First-principles data

According to r2SCAN+rVV10, ScInSnBr<sub>6</sub> (P312, no. 149) has a computed band gap of 2.26 eV. According to GW (G₀W₀@r2SCAN), β-Zn2V2O7 (C2/m) has a computed band gap of 3.80 eV. At the r2SCAN meta-GGA level, Sc<sub>8</sub>Se (P-62m, no. 189) shows a computed band gap of 0.00 eV. At the r2SCAN meta-GGA level, NaLaCu2F8 (I422) shows a computed band gap of 2.40 eV. At the r2SCAN+rVV10 level, KCeAgSe<sub>3</sub> (P2<sub>1</sub>/m, no. 11) shows a computed band gap of 0.36 eV. At the HSE06 hybrid DFT level, Li6Br5Cl (C2/m) shows a computed band gap of 6.28 eV. At the r2SCAN meta-GGA level, CaPdAl<sub>4</sub> (Cmcm, no. 63) shows a computed band gap of 0.00 eV. At the r2SCAN meta-GGA level, Nb<sub>5</sub>Si<sub>4</sub> (P6<sub>3</sub>/mcm, no. 193) shows a computed band gap of 0.00 eV. According to HSE06 hybrid DFT, CaAg<sub>2</sub>PuCl<sub>8</sub> (P2/m, no. 10) has a computed band gap of 1.16 eV. According to HSE06 hybrid DFT, CsPaPuO6 (Imma) has a computed band gap of 2.31 eV. At the HSE06 hybrid DFT level, Cs<sub>4</sub>RuO<sub>5</sub> (C2, no. 5) shows a computed band gap of 2.54 eV. According to HSE06 hybrid DFT, SrAg<sub>2</sub>SiSe<sub>3</sub>S (P1, no. 1) has a computed band gap of 1.14 eV.